Compound & Space group & System & Method & Remark & Result \\
\hline
the reaction CH3C(CH2)O* → CH3CO* + CH2* on Mo(110) & - & - & optB88-vdW//rev-vdW-DF2 & not checked against measurements & surface reaction energy ΔE, each adsorbate in its own cell -0.15 eV \\
m-ZrO₂ & - & Si-for-Zr substitution, charge -1, spin 1/2, about C1 symmetry, nucleus: O with 1 Si at 1.66 Å and 2 Zr at 2.13 to 2.22 Å, 1.66 Å from the atom with the most spin & HSE06 hybrid DFT & - & ¹⁷O HFC principal value Aii (lowest in magnitude) -53.7 MHz; intermediate-magnitude principal value of the ¹⁷O hyperfine tensor -55.2 MHz; ¹⁷O principal hyperfine coupling constant (largest in magnitude) -80.2 MHz; core correction A1c to the ¹⁷O Fermi-contact hyperfine coupling 5.39 MHz \\
clean (0001) surface of ruthenium & - & surface Ru atom (bonded to 9 Ru, and to F of the adsorbate; level with the adsorbate-free surface's top heavy atom; one of 11 alike) beside the adsorbed product of the step WF4* → WF3* + F* (earlier: WF6 dissociates at its bond to F, then the fragment gives F to the face), coverage 0.99 per nm² & RPBE ΔSCF on r²SCAN+rVV10 geometries & its lab check passed, but had no case like this; the product may have lower forms & Ru 3d5/2 binding energy (referenced to the Fermi level, calibrated to one measured line) 279.75 eV; Ru 3d5/2 binding energy shift relative to the substrate peak -0.24 eV \\
gaseous GeCl2(NMe2)⁻ & - & singlet, anion of: dichloro(dimethylamido)germanium & ωB97X-D3(BJ) & - & Hirshfeld charge of the germanium atom 0.09 e; minimum Hirshfeld charge on a single Cl atom -0.39 e; highest Hirshfeld charge on any Cl atom -0.34 e; NMe₂ fragment Hirshfeld charge -0.36 e \\
SiMe3(NMe2) adsorbed on 4H-SiC(0001), with one OH on each top Si atom & - & coverage 1.02 per nm², intact & HSE06-D3//r²SCAN+rVV10 & not checked against measurements; an idealized termination & adsorption energy (negative if bound) -0.63 eV \\
amorphous InGaZnO4 of low density (5.24 g/cm³) & - & Zn atom (neighbours O at 1.96, 1.98 and 1.98 Å; nearest metal Zn at 2.94 Å; 1.77 Å from the defect) at an O vacancy (charge +1; the missing O was bonded to 2 Ga and 1 Zn; nearest metals Zn at 1.8 Å, Ga at 1.8 Å, Ga at 2.8 Å, Ga at 3.7 Å and In at 3.9 Å) & r2SCAN meta-GGA & a learned potential made the glass; this form is never the stable one in HSE06 & local s spin magnetization inside the PAW sphere 0.020 electrons; p-projected spin density integrated over the atomic PAW sphere 0.022 electrons; l = 2 spin population in the atom's PAW augmentation sphere 0.012 electrons \\
gas-phase DEA reaction IrCl₃Br + e⁻ → IrCl₃⁻ + Br & - & - & PBE0-D3(BJ)//ωB97X-D3(BJ) & not checked against measurements; includes a large, rough spin-orbit shift; a ground state's spin is unsure & reaction threshold energy from thermochemistry at 0 K -1.39 eV \\
Si & Fd-3m & in tension along [110], other stresses relaxed & DFT (PBEsol) & - & true stress at 1% tensile strain 1.54 GPa; true stress at 2.5% tensile strain 3.74 GPa; true stress at 5% tensile strain 7.07 GPa; true stress at 7.5% tensile strain 9.88 GPa; true stress at 10% tensile strain 12.2 GPa; true stress at 12.5% tensile strain 14.1 GPa \\
Ir & Fm3̄m, No. 225 & randomly placed Si atoms on Ir sites, 5.8 per 100 lattice sites, atoms at rest, averaged over directions & LDA + Kubo-Greenwood on PBEsol geometries & not checked against measurements & ρ0 25.1 μΩ-cm; ρ_res/c (c = defect concentration) 4.4 μΩ cm per % of sites \\
CH₃CH(CH₂)NCHCNC(CH₂)CH₂* + O* -> CH₃CH(CH)NCHCNC(CH₂)CH₂* + OH* on Ni (111) & - & - & RPBE//rev-vdW-DF2 & - & activation energy relative to the separately adsorbed reactants 1.19 eV \\
gaseous CuCl(C2H4) & - & name: chloro(ethylene)copper & ωB97X-D3(BJ) & - & Hirshfeld charge of the copper atom 0.39 e; Hirshfeld charge of the chlorine atom -0.45 e; total Hirshfeld charge of the C2H4 fragment 0.07 e \\
the reaction Ni(tmeda)(C2H5)Cl* + H* → Ni(tmeda)Cl* + C2H6* on Al/Ni-terminated NiAl(110) & - & tmeda: tetramethylethylenediamine & harmonic transition-state theory on rev-vdW-DF2 & this method missed its lab check on barriers; further bonds break past the saddle & 200 °C forward rate constant per site at unit coverages, log10(k/s⁻¹) 4.9; 300 °C forward rate constant per site at unit coverages, log10(k/s⁻¹) 6.4; 400 °C forward rate constant per site at unit coverages, log10(k/s⁻¹) 7.5; log10 of the reverse rate constant in s⁻¹ at 300 °C, per site at unit coverages -7.7 \\
rearranged form of hydroxylated hexagonal La2O3(0001), with OH, after replacing 2.5 OH per nm² by F & - & reaction OH(surface) + HF(g) → F(surface) + H2O(g), 1.20 nm² cell & HSE06//r²SCAN+rVV10 & not checked against measurements & average reaction energy from zero to this coverage -0.93 eV; ΔEr averaged over the coverage interval starting at 0.8 nm⁻² and ending at this coverage -0.92 eV \\
amorphous In-Ga-Zn-O (In:Ga:Zn = 1:3:6) & - & O atom (bonded to 1 In, 1 Ga and 1 Zn; 3.07 Å from the defect) at an O vacancy holding two H (charge +2; as one H on metal and a hydroxyl; the missing O was bonded to 1 In, 1 Ga and 2 Zn; nearest metals Ga at 1.9 Å, Zn at 2.0 Å, Zn at 2.2 Å, In at 3.1 Å and Ga at 3.5 Å) & HSE06 on r²SCAN geometries & such values missed their lab check; a learned potential made the glass & ¹⁷O QCC (C_Q) 4.63 MHz \\
gaseous 1-ethylcyclopentadiene (EtCpH) & - & C atom (bonded to 2 H and 2 C; C-C 1.50 Å), isolated molecule & r²SCAN on r²SCAN+rVV10 geometries & - & Bader atomic charge q(C) in the electronic ground state -0.02 e; Bader atomic charge q(C) in the core-hole final state, hole charge counted -1.15 e \\
HCOOH* dissociation to HCOO* and H* on the Rh(111) surface at a Cp precoverage of 1.9 nm⁻² & - & 1.57 nm² cell & optB88-vdW//rev-vdW-DF2 & not checked against measurements; an adsorbed state may be short-lived & surface reaction energy ΔE, each adsorbate in its own cell -0.77 eV \\